Computed values

According to HSE12s, Ir incorporated on the Al sublattice in B2 CoAl (Pm-3m) (1 of 16 replaced) has a DOS near EF (about ±0.4 eV) of 0.261 states/eV per atom.

At the PBEsol level, rhombohedral intermetallic Ca4Pd2Au (R-3m) shows a lowest optical-branch frequency at the BZ center (negative for an imaginary mode) of 55.78 1/cm.

At the r2SCAN level, Cu incorporated on the Ca sublattice in rhombohedral calcium manganese fluoride (CaMnF6) (R-3) (1 of 4 replaced) shows a highest spin moment of any atom of 2.563 μB.

At the vdW-DF2 level, a neutral O interstitial in Cd5S2Se3 (C2) (40-atom cell, from the pure elements) (remark: doubtful: it includes the strain energy of another functional's geometry) shows a ΔEf of 0.29 eV.